Simulation summary

1. ScYTe₂Se₂ in P2₁/c, temperature: 600, bands: hse06, carriers: electrons, doping: 19: AMSET without the carriers' screening of phonons (r²SCAN's bands fitted to HSE06's, with spin-orbit coupling) AMSET-calculated electron mobility μe at 600 K 59 cm2/V·s, μe (AMSET, 600 K, second-best axis) 1 cm2/V·s, fraction of electron scattering due to polar phonons in the pure crystal at 600 K 60 %, inverse electron lifetime due to polar phonons in the impurity-free crystal at 600 K 90.3 per ps, electron drift mobility μ computed using AMSET at a carrier density of 10¹⁹ cm⁻³ and 600 K 51 cm2/V·s, electron conductivity σn at 600 K (10¹⁹ electrons/cm³, AMSET) 82 S/cm
2. LuAgMgTe3 in R3m: AMSET without the carriers' screening of phonons (r²SCAN's bands fitted to HSE06's, with spin-orbit coupling) AMSET-calculated electron mobility μe at 600 K 17 cm2/V·s, peak n-type thermoelectric power factor S²σ at 600 K from AMSET 15.6 μW/(cm K²), thermoelectric power from AMSET for 10¹⁹ electrons/cm³ at 600 K -430 uV/K, ZT at optimal n-type doping (T = 600 K, assumed κL) 0.67, μe (AMSET, 600 K, second-best axis) 24 cm2/V·s, inverse electron lifetime due to polar phonons in the impurity-free crystal at 600 K 215.8 per ps
3. Bi₃LuSr₃ in R3c: AMSET without the carriers' screening of phonons (r²SCAN's bands fitted to HSE06's, with spin-orbit coupling) AMSET-calculated electron mobility μe at 600 K 15 cm2/V·s, peak n-type thermoelectric power factor S²σ at 600 K from AMSET 7.3 μW/(cm K²), thermoelectric power from AMSET for 10¹⁹ electrons/cm³ at 600 K -344 uV/K, ZT at optimal n-type doping (T = 600 K, assumed κL) 0.36, μe (AMSET, 600 K, second-best axis) 8 cm2/V·s, inverse electron lifetime due to polar phonons in the impurity-free crystal at 600 K 164.6 per ps
4. Bi₂Ba₄Te in I4̄2d, temperature: 600, bands: hse06, carriers: electrons, doping: 19: AMSET without the carriers' screening of phonons (r²SCAN's bands fitted to HSE06's, with spin-orbit coupling) AMSET-calculated electron mobility μe at 600 K 6 cm2/V·s, μe (AMSET, 600 K, second-best axis) 5 cm2/V·s, fraction of electron scattering due to polar phonons in the pure crystal at 600 K 97 %, inverse electron lifetime due to polar phonons in the impurity-free crystal at 600 K 286.5 per ps, electron drift mobility μ computed using AMSET at a carrier density of 10¹⁹ cm⁻³ and 600 K 5 cm2/V·s, electron conductivity σn at 600 K (10¹⁹ electrons/cm³, AMSET) 9 S/cm
5. Tl₂SiTe₃ in P2₁/c, temperature: 600, bands: hse06, carriers: electrons, doping: 19: AMSET without the carriers' screening of phonons (r²SCAN's bands fitted to HSE06's, with spin-orbit coupling) AMSET-calculated electron mobility μe at 600 K 14 cm2/V·s, μe (AMSET, 600 K, second-best axis) 13 cm2/V·s, fraction of electron scattering due to polar phonons in the pure crystal at 600 K 95 %, inverse electron lifetime due to polar phonons in the impurity-free crystal at 600 K 185.7 per ps, electron drift mobility μ computed using AMSET at a carrier density of 10¹⁹ cm⁻³ and 600 K 13 cm2/V·s, electron conductivity σn at 600 K (10¹⁹ electrons/cm³, AMSET) 21 S/cm
6. AuBa₂P in I4₁/amd: AMSET without the carriers' screening of phonons (r²SCAN's bands fitted to HSE06's, with spin-orbit coupling) AMSET-calculated electron mobility μe at 600 K 5 cm2/V·s, peak n-type thermoelectric power factor S²σ at 600 K from AMSET 13.9 μW/(cm K²), thermoelectric power from AMSET for 10¹⁹ electrons/cm³ at 600 K -516 uV/K, ZT at optimal n-type doping (T = 600 K, assumed κL) 0.57, μe (AMSET, 600 K, second-best axis) 6 cm2/V·s, inverse electron lifetime due to polar phonons in the impurity-free crystal at 600 K 252.3 per ps
7. AuNa₂P in Cmcm, temperature: 600, bands: hse06, carriers: electrons, doping: 19: AMSET without the carriers' screening of phonons (r²SCAN's bands fitted to HSE06's, with spin-orbit coupling) AMSET-calculated electron mobility μe at 600 K 79 cm2/V·s, μe (AMSET, 600 K, second-best axis) 29 cm2/V·s, fraction of electron scattering due to polar phonons in the pure crystal at 600 K 97 %, inverse electron lifetime due to polar phonons in the impurity-free crystal at 600 K 102.3 per ps, electron drift mobility μ computed using AMSET at a carrier density of 10¹⁹ cm⁻³ and 600 K 70 cm2/V·s, electron conductivity σn at 600 K (10¹⁹ electrons/cm³, AMSET) 113 S/cm
8. SnSr₂ in Pnma, temperature: 600, bands: hse06, carriers: electrons, doping: 19: AMSET without the carriers' screening of phonons (r²SCAN's bands fitted to HSE06's, with spin-orbit coupling) AMSET-calculated electron mobility μe at 600 K 68 cm2/V·s, μe (AMSET, 600 K, second-best axis) 34 cm2/V·s, fraction of electron scattering due to polar phonons in the pure crystal at 600 K 97 %, inverse electron lifetime due to polar phonons in the impurity-free crystal at 600 K 88.0 per ps, electron drift mobility μ computed using AMSET at a carrier density of 10¹⁹ cm⁻³ and 600 K 60 cm2/V·s, electron conductivity σn at 600 K (10¹⁹ electrons/cm³, AMSET) 97 S/cm
9. K₂AsP in P2₁2₁2₁, temperature: 600, bands: hse06, carriers: electrons, doping: 19: AMSET without the carriers' screening of phonons (r²SCAN's bands fitted to HSE06's, with spin-orbit coupling) AMSET-calculated electron mobility μe at 600 K 9 cm2/V·s, μe (AMSET, 600 K, second-best axis) 6 cm2/V·s, fraction of electron scattering due to polar phonons in the pure crystal at 600 K 97 %, inverse electron lifetime due to polar phonons in the impurity-free crystal at 600 K 311.0 per ps, electron drift mobility μ computed using AMSET at a carrier density of 10¹⁹ cm⁻³ and 600 K 8 cm2/V·s, electron conductivity σn at 600 K (10¹⁹ electrons/cm³, AMSET) 13 S/cm
10. Th3As4 in I-43d, temperature: 600, bands: hse06, carriers: electrons, doping: 19: AMSET without the carriers' screening of phonons (r²SCAN's bands fitted to HSE06's, with spin-orbit coupling) AMSET-calculated electron mobility μe at 600 K 105 cm2/V·s, μe (AMSET, 600 K, second-best axis) 105 cm2/V·s, fraction of electron scattering due to polar phonons in the pure crystal at 600 K 98 %, inverse electron lifetime due to polar phonons in the impurity-free crystal at 600 K 48.1 per ps, electron drift mobility μ computed using AMSET at a carrier density of 10¹⁹ cm⁻³ and 600 K 96 cm2/V·s, electron conductivity σn at 600 K (10¹⁹ electrons/cm³, AMSET) 155 S/cm
11. TlBiS2 in R-3m, temperature: 600, bands: hse06, carriers: electrons, doping: 19: AMSET without the carriers' screening of phonons (r²SCAN's bands fitted to HSE06's, with spin-orbit coupling) AMSET-calculated electron mobility μe at 600 K 85 cm2/V·s, μe (AMSET, 600 K, second-best axis) 99 cm2/V·s, fraction of electron scattering due to polar phonons in the pure crystal at 600 K 98 %, inverse electron lifetime due to polar phonons in the impurity-free crystal at 600 K 115.7 per ps, electron drift mobility μ computed using AMSET at a carrier density of 10¹⁹ cm⁻³ and 600 K 67 cm2/V·s, electron conductivity σn at 600 K (10¹⁹ electrons/cm³, AMSET) 107 S/cm
12. Sn3TeSe2 in Pnma, temperature: 600, bands: hse06, carriers: electrons, doping: 19: AMSET without the carriers' screening of phonons (r²SCAN's bands fitted to HSE06's, with spin-orbit coupling) AMSET-calculated electron mobility μe at 600 K 66 cm2/V·s, μe (AMSET, 600 K, second-best axis) 44 cm2/V·s, fraction of electron scattering due to polar phonons in the pure crystal at 600 K 89 %, inverse electron lifetime due to polar phonons in the impurity-free crystal at 600 K 80.2 per ps, electron drift mobility μ computed using AMSET at a carrier density of 10¹⁹ cm⁻³ and 600 K 62 cm2/V·s, electron conductivity σn at 600 K (10¹⁹ electrons/cm³, AMSET) 100 S/cm
13. Lu₄C₃ in I4̄3d, temperature: 600, bands: hse06, carriers: electrons, doping: 19: AMSET without the carriers' screening of phonons (r²SCAN's bands fitted to HSE06's, with spin-orbit coupling) AMSET-calculated electron mobility μe at 600 K 39 cm2/V·s, μe (AMSET, 600 K, second-best axis) 39 cm2/V·s, fraction of electron scattering due to polar phonons in the pure crystal at 600 K 93 %, inverse electron lifetime due to polar phonons in the impurity-free crystal at 600 K 102.3 per ps, electron drift mobility μ computed using AMSET at a carrier density of 10¹⁹ cm⁻³ and 600 K 36 cm2/V·s, electron conductivity σn at 600 K (10¹⁹ electrons/cm³, AMSET) 58 S/cm
14. AlNaSb₄ in Pnma, temperature: 600, bands: hse06, carriers: electrons, doping: 19: AMSET without the carriers' screening of phonons (r²SCAN's bands fitted to HSE06's, with spin-orbit coupling) AMSET-calculated electron mobility μe at 600 K 58 cm2/V·s, μe (AMSET, 600 K, second-best axis) 71 cm2/V·s, fraction of electron scattering due to polar phonons in the pure crystal at 600 K 85 %, inverse electron lifetime due to polar phonons in the impurity-free crystal at 600 K 63.3 per ps, electron drift mobility μ computed using AMSET at a carrier density of 10¹⁹ cm⁻³ and 600 K 48 cm2/V·s, electron conductivity σn at 600 K (10¹⁹ electrons/cm³, AMSET) 77 S/cm
15. Ba4Bi2O in I4mm: AMSET without the carriers' screening of phonons (r²SCAN's bands fitted to HSE06's, with spin-orbit coupling) AMSET-calculated electron mobility μe at 600 K 38 cm2/V·s, peak n-type thermoelectric power factor S²σ at 600 K from AMSET 2.9 μW/(cm K²), thermoelectric power from AMSET for 10¹⁹ electrons/cm³ at 600 K -216 uV/K, ZT at optimal n-type doping (T = 600 K, assumed κL) 0.15, μe (AMSET, 600 K, second-best axis) 51 cm2/V·s, inverse electron lifetime due to polar phonons in the impurity-free crystal at 600 K 177.1 per ps
16. GeSbS in Pnna, temperature: 600, bands: hse06, carriers: electrons, doping: 19: AMSET without the carriers' screening of phonons (r²SCAN's bands fitted to HSE06's, with spin-orbit coupling) AMSET-calculated electron mobility μe at 600 K 16 cm2/V·s, μe (AMSET, 600 K, second-best axis) 18 cm2/V·s, fraction of electron scattering due to polar phonons in the pure crystal at 600 K 92 %, inverse electron lifetime due to polar phonons in the impurity-free crystal at 600 K 134.2 per ps, electron drift mobility μ computed using AMSET at a carrier density of 10¹⁹ cm⁻³ and 600 K 13 cm2/V·s, electron conductivity σn at 600 K (10¹⁹ electrons/cm³, AMSET) 20 S/cm
17. Sn₂HgMgP₄ in I4̄: AMSET without the carriers' screening of phonons (r²SCAN's bands fitted to HSE06's, with spin-orbit coupling) AMSET-calculated electron mobility μe at 600 K 440 cm2/V·s, peak n-type thermoelectric power factor S²σ at 600 K from AMSET 7.8 μW/(cm K²), thermoelectric power from AMSET for 10¹⁹ electrons/cm³ at 600 K -135 uV/K, ZT at optimal n-type doping (T = 600 K, assumed κL) 0.36, μe (AMSET, 600 K, second-best axis) 454 cm2/V·s, inverse electron lifetime due to polar phonons in the impurity-free crystal at 600 K 30.0 per ps
18. Sb₂TeSe₂ in Pnma, temperature: 600, bands: hse06, carriers: electrons, doping: 19: AMSET without the carriers' screening of phonons (r²SCAN's bands fitted to HSE06's, with spin-orbit coupling) AMSET-calculated electron mobility μe at 600 K 29 cm2/V·s, μe (AMSET, 600 K, second-best axis) 12 cm2/V·s, fraction of electron scattering due to polar phonons in the pure crystal at 600 K 92 %, inverse electron lifetime due to polar phonons in the impurity-free crystal at 600 K 146.3 per ps, electron drift mobility μ computed using AMSET at a carrier density of 10¹⁹ cm⁻³ and 600 K 28 cm2/V·s, electron conductivity σn at 600 K (10¹⁹ electrons/cm³, AMSET) 44 S/cm
19. Ga₃Hg₂Cu₃Ge₄Te₁₆ in P4̄, temperature: 600, bands: hse06, carriers: electrons, doping: 19: AMSET without the carriers' screening of phonons (r²SCAN's bands fitted to HSE06's, with spin-orbit coupling) AMSET-calculated electron mobility μe at 600 K 27 cm2/V·s, μe (AMSET, 600 K, second-best axis) 32 cm2/V·s, fraction of electron scattering due to polar phonons in the pure crystal at 600 K 94 %, inverse electron lifetime due to polar phonons in the impurity-free crystal at 600 K 76.5 per ps, electron drift mobility μ computed using AMSET at a carrier density of 10¹⁹ cm⁻³ and 600 K 24 cm2/V·s, electron conductivity σn at 600 K (10¹⁹ electrons/cm³, AMSET) 38 S/cm
20. SnCaBa in Pnma, temperature: 600, bands: hse06, carriers: electrons, doping: 19: AMSET without the carriers' screening of phonons (r²SCAN's bands fitted to HSE06's, with spin-orbit coupling) AMSET-calculated electron mobility μe at 600 K 53 cm2/V·s, μe (AMSET, 600 K, second-best axis) 27 cm2/V·s, fraction of electron scattering due to polar phonons in the pure crystal at 600 K 96 %, inverse electron lifetime due to polar phonons in the impurity-free crystal at 600 K 97.9 per ps, electron drift mobility μ computed using AMSET at a carrier density of 10¹⁹ cm⁻³ and 600 K 48 cm2/V·s, electron conductivity σn at 600 K (10¹⁹ electrons/cm³, AMSET) 77 S/cm
21. TaCuAg₂Te₄ in P4̄2m, temperature: 600, bands: hse06, carriers: electrons, doping: 19: AMSET without the carriers' screening of phonons (r²SCAN's bands fitted to HSE06's, with spin-orbit coupling) AMSET-calculated electron mobility μe at 600 K 15 cm2/V·s, μe (AMSET, 600 K, second-best axis) 13 cm2/V·s, fraction of electron scattering due to polar phonons in the pure crystal at 600 K 78 %, inverse electron lifetime due to polar phonons in the impurity-free crystal at 600 K 59.8 per ps, electron drift mobility μ computed using AMSET at a carrier density of 10¹⁹ cm⁻³ and 600 K 10 cm2/V·s, electron conductivity σn at 600 K (10¹⁹ electrons/cm³, AMSET) 17 S/cm
22. Tl4Si2Te5Se in P21, temperature: 600, bands: hse06, carriers: electrons, doping: 19: AMSET without the carriers' screening of phonons (r²SCAN's bands fitted to HSE06's, with spin-orbit coupling) AMSET-calculated electron mobility μe at 600 K 11 cm2/V·s, μe (AMSET, 600 K, second-best axis) 8 cm2/V·s, fraction of electron scattering due to polar phonons in the pure crystal at 600 K 95 %, inverse electron lifetime due to polar phonons in the impurity-free crystal at 600 K 200.5 per ps, electron drift mobility μ computed using AMSET at a carrier density of 10¹⁹ cm⁻³ and 600 K 11 cm2/V·s, electron conductivity σn at 600 K (10¹⁹ electrons/cm³, AMSET) 17 S/cm
23. GaInTe₂ in R3m, temperature: 600, bands: hse06, carriers: electrons, doping: 19: AMSET without the carriers' screening of phonons (r²SCAN's bands fitted to HSE06's, with spin-orbit coupling) AMSET-calculated electron mobility μe at 600 K 90 cm2/V·s, μe (AMSET, 600 K, second-best axis) 92 cm2/V·s, fraction of electron scattering due to polar phonons in the pure crystal at 600 K 76 %, inverse electron lifetime due to polar phonons in the impurity-free crystal at 600 K 50.0 per ps, electron drift mobility μ computed using AMSET at a carrier density of 10¹⁹ cm⁻³ and 600 K 68 cm2/V·s, electron conductivity σn at 600 K (10¹⁹ electrons/cm³, AMSET) 109 S/cm
24. half-Heusler titanium nickel tin: AMSET without the carriers' screening of phonons (r²SCAN's bands fitted to HSE06's, with spin-orbit coupling) AMSET-calculated electron mobility μe at 600 K 81 cm2/V·s, peak n-type thermoelectric power factor S²σ at 600 K from AMSET 74.9 μW/(cm K²), thermoelectric power from AMSET for 10¹⁹ electrons/cm³ at 600 K -435 uV/K, ZT at optimal n-type doping (T = 600 K, assumed κL) 1.76, μe (AMSET, 600 K, second-best axis) 81 cm2/V·s, inverse electron lifetime due to polar phonons in the impurity-free crystal at 600 K 32.9 per ps